Calculated properties

Formula & Symmetry & Method & Result \\
\hline
Ni$_{12}$ScSn$_{3}$ & P4/mmm, no. 123 & r²SCAN & on-site magnetic moment m_Sc -0.06 μ_B \\
CaEu$_{2}$N$_{4}$U & I4/mmm, no. 139 & r²SCAN & on-site magnetic moment m_Eu 6.39 μ_B; on-site magnetic moment m_U 0.76 μ_B \\
CCrF$_{5}$O$_{3}$Sr$_{2}$ & P2$_{1}$/c, no. 14 & r2SCAN+U & on-site magnetic moment m_Cr 2.39 μ_B \\
Al$_{2}$MgSr$_{2}$ & Immm, no. 71 & r²SCAN & on-site magnetic moment m_Mg 0.03 μ_B \\
Br$_{3}$Cl$_{4}$Pu$_{3}$ & I$\bar{4}$3d, no. 220 & r2SCAN+U & on-site magnetic moment m_Pu 5.31 μ_B \\
Mg$_{30}$NiO$_{32}$Ti & P4/mmm, no. 123 & r2SCAN+U & on-site magnetic moment m_Ni 0.95 μ_B; on-site magnetic moment m_Ti -0.68 μ_B \\
AgAu$_{2}$O$_{4}$ & I4$_{1}$/a, no. 88 & r²SCAN & on-site magnetic moment m_Ag 0.40 μ_B; on-site magnetic moment m_Au 0.04 μ_B; on-site magnetic moment m_O 0.13 μ_B \\
Ag$_{2}$Ba$_{8}$In$_{3}$ & Cmmm, no. 65 & r²SCAN & on-site magnetic moment m_Ag 0.05 μ_B \\
Co$_{2}$PdPt & P4/nmm, no. 129 & r²SCAN & on-site magnetic moment m_Pd 0.31 μ_B; on-site magnetic moment m_Pt 0.35 μ_B \\
CsCuS$_{3}$U & Cmcm, no. 63 & r2SCAN+rVV10 & on-site magnetic moment m_Cu -0.04 μ_B; on-site magnetic moment m_U 1.92 μ_B \\
AlCo$_{5}$ & Cmmm, no. 65 & r²SCAN & on-site magnetic moment m_Al -0.06 μ_B \\
AlMo4S8 & F-43m & r²SCAN & on-site magnetic moment m_Mo 0.17 μ_B \\
H$_{4}$N$_{2}$Yb & I4$_{1}$/amd, no. 141 & r²SCAN & on-site magnetic moment m_Yb 0.12 μ_B \\
B$_{2}$Co$_{5}$Nb$_{3}$ & P4/mbm, no. 127 & r²SCAN & on-site magnetic moment m_B -0.04 μ_B \\
NiRh$_{2}$Ru$_{2}$ & C2/c, no. 15 & r²SCAN & on-site magnetic moment m_Ni 0.53 μ_B; on-site magnetic moment m_Ru 0.11 μ_B; on-site magnetic moment m_Rh 0.14 μ_B \\
Li4Mn3FeO8 & R-3m & r2SCAN+U & on-site magnetic moment m_Mn 3.38 μ_B; on-site magnetic moment m_Fe -3.93 μ_B \\
CsLiNpSe3 & Cmcm & r2SCAN+rVV10 & on-site magnetic moment m_Np 3.05 μ_B \\
CuS$_{4}$V$_{2}$ & F$\bar{4}$3m, no. 216 & r²SCAN & on-site magnetic moment m_V 1.44 μ_B \\
La2CoGeN & P21/m & r²SCAN & on-site magnetic moment m_Co 1.25 μ_B; on-site magnetic moment m_Ge 0.04 μ_B; on-site magnetic moment m_N 0.08 μ_B \\
CsCuInO$_{18}$P$_{6}$ & P$\bar{1}$, no. 2 & r2SCAN+U & on-site magnetic moment m_Cu 0.79 μ_B \\
CuScTiZn & F$\bar{4}$3m, no. 216 & r²SCAN & on-site magnetic moment m_Sc 0.17 μ_B; on-site magnetic moment m_Ti 0.85 μ_B; on-site magnetic moment m_Cu 0.07 μ_B \\
K$_{2}$Np$_{2}$PuSe$_{6}$ & C2/m, no. 12 & r2SCAN+rVV10 & on-site magnetic moment m_Np 3.53 μ_B; on-site magnetic moment m_Pu 4.63 μ_B \\
Au$_{2}$GdO$_{16}$S$_{4}$ & C2/m, no. 12 & r²SCAN & on-site magnetic moment m_Gd 6.91 μ_B \\
PaRb$_{2}$S$_{6}$Y$_{2}$ & C2/m, no. 12 & r2SCAN+rVV10 & on-site magnetic moment m_Pa 0.90 μ_B \\
In$_{3}$Pt$_{12}$V & P4/mmm, no. 123 & r²SCAN & on-site magnetic moment m_V 1.29 μ_B \\
Ga$_{2}$MnPt$_{9}$ & P4/mmm, no. 123 & r²SCAN & on-site magnetic moment m_Mn 4.09 μ_B \\
GaSc$_{2}$Y & Cmcm, no. 63 & r²SCAN & on-site magnetic moment m_Y 0.27 μ_B; on-site magnetic moment m_Sc 0.39 μ_B; on-site magnetic moment m_Ga -0.05 μ_B \\
Rh2AsO6 & P42/mnm & r²SCAN & on-site magnetic moment m_Rh 0.24 μ_B \\
Cs2CdU3O12 & R-3m & r²SCAN & on-site magnetic moment m_U 0.05 μ_B \\
C$_{2}$H$_{12}$F$_{6}$N$_{2}$O$_{6}$P$_{2}$U$_{2}$ & P$\bar{1}$, no. 2 & r2SCAN+rVV10 & on-site magnetic moment m_U 1.65 μ_B \\
FeNiRuV & Pmmm, no. 47 & r²SCAN & on-site magnetic moment m_V -1.11 μ_B; on-site magnetic moment m_Fe 2.85 μ_B; on-site magnetic moment m_Ni 0.35 μ_B; on-site magnetic moment m_Ru 0.64 μ_B \\
Se$_{4}$VZr & C2/m, no. 12 & r2SCAN+rVV10 & on-site magnetic moment m_Zr 0.03 μ_B; on-site magnetic moment m_V 1.38 μ_B \\